- ordered Ta0.25Nb0.75Pd2 (Immm, orthorhombic): r²SCAN (remark: doubtful: the cell and its end members may not have kept one structure) energy of mixing from TaPd2 and NbPd2 in the I4/mmm structure 0.207 meV/atom